Simulation summary

VMnPd2 [P4/mmm] was studied in r²SCAN, where its nearest neighbours (Mn–Pd) equals 2.72 Å and its nearest neighbours (V–Pd) equals 2.72 Å.

Within r²SCAN, CaTiOsO6 [C2] is found to have a sizes of spin moments (with spin-orbit coupling, Os) of 0.78 μB.

CaZn3Si [Imma] was studied in r²SCAN, where its elastic constant (C44) equals 40.8 GPa, its elastic constant (C55) equals 34.0 GPa and its elastic constant (C66) equals 34.2 GPa.

Within r2SCAN+U, Ba3ScNp2O9 [Cm] is found to have an electrons per atom (filled shells, Ba 5p) of 5.9, a band centre from the valence band top (filled shells, Ba 5p) of -12.62 eV, an electrons per atom (filled shells, Sc 3d) of 1.2, a band centre from the valence band top (filled shells, Sc 3d) of -3.58 eV, an electrons per atom (filled shells, Np 6d) of 1.6 and a band centre from the valence band top (filled shells, Np 6d) of -4.19 eV.

Within HSE, SrPbZn2F8 [I-4] is found to have a calculated band gap with spin-orbit coupling of 6.18 eV and a calculated least direct gap with spin-orbit coupling of 6.18 eV.

PdPtBi6 [R-3] was studied in r2SCAN+rVV10, where its states at the Fermi level equals 0.50 per eV per atom.

PbCu2(TeO3)2Cl2 [P21] was studied in HSE, where its sizes of the largest moments within atomic spheres (Cu) equals 0.73 μB.

Within r²SCAN, Ta7Mo [Pmmm] is found to have a unscreened plasma energy of free electrons of 6.63 eV, a least unscreened plasma energy over polarisations of 5.44 eV, a lowest plasmon of 22.45 eV, a plasmonic quality −ε1/ε2 at 633 nm of 0.20, a sunlight absorbed by an opaque piece of 33 % and a daylight through a 10 nm film of 33 %.

Within r2SCAN+rVV10, Y6CS2 [C2/m] is found to have a mean Bader charge (Y) of 1.02 e, a mean Bader charge (C) of -2.46 e and a mean Bader charge (S) of -1.83 e.

Within r²SCAN, Zr6NS [R32] is found to have a resistivity times mean free path along worst axis of 42.0 ×10⁻¹⁶ Ω m².

TaPdAu [Imm2] was studied in r²SCAN, where its reflectance (450 nm) equals 49 %, its reflectance (550 nm) equals 51 %, its reflectance (633 nm) equals 55 % and its reflectance (650 nm) equals 56 %.

Rb2Er2PaS6 [C2/m] was studied in HSE (remark: 4f levels left out), where its calculated least direct gap equals 2.00 eV.